Task: estimate the r²SCAN, for the best-conducting or the mean polarisation result for orthorhombic intermetallic Ca2PrRh in Cmcm, #63 (remark: above a zero of ε1 at 0.23 eV that is too damped to count).
Answer: lowest plasmon energy ħω_p (highest-conductivity or averaged polarization) 9.24 eV

Q: What does r²SCAN, for the best-conducting or the mean polarisation give for Ti4GeC3 in P63/mmc (remark: above a zero of ε1 at 0.63 eV that is too damped to count)?
A: The lowest plasmon energy ħω_p (highest-conductivity or averaged polarization) is 12.57 eV.

Task: estimate the PBEsol, for the best-conducting or the mean polarisation result for Y2AgAl3 in Cm (wavelength: 633, thickness: 10) (remark: above a zero of ε1 at 1.07 eV that is too damped to count).
Answer: lowest plasmon energy ħω_p (highest-conductivity or averaged polarization) 12.87 eV

Q: What does r²SCAN, for the best-conducting or the mean polarisation give for orthorhombic erbium ruthenium carbide Er3RuC4 in Immm, #71 (remark: above a zero of ε1 at 0.79 eV that is too damped to count)?
A: The lowest plasmon energy ħω_p (highest-conductivity or averaged polarization) is 17.48 eV.